Simulation summary

SrCaSn2O6 (space group P4/mmm, No. 123) by DFT-LDA => electron effective mass m* 0.19 m_0
CdSnMgO3 (space group Pmm2, No. 25) by r2SCAN meta-GGA => electron effective mass m* 0.40 m_0
dwornikite (H2NiSO5), +2% [001] uniaxial strain by DFT (PBE) (remark: doubtful) => electron effective mass m* 4.52 m_0
Mg3F2Br4 (space group I4/mmm, No. 139) by DFT (PBEsol) => electron effective mass m* 0.38 m_0
YInGeSiO7 (space group P1, No. 1), -1% biaxial strain parallel to (001) by DFT (PBE) => electron effective mass m* 0.40 m_0
La2YLuO6 (space group P3m1, No. 156), -3% biaxial strain parallel to (0001) by r2SCAN meta-GGA => electron effective mass m* 1.50 m_0
InAlSe3 (space group R-3c) by mBJ => electron effective mass m* 0.09 m_0
Sn2Ge2SeTe3 (space group Cm, No. 8), -3% [001] uniaxial strain by DFT (PBE) (remark: doubtful: the gap is so narrow that the bands may be inverted) => electron effective mass m* 0.15 m_0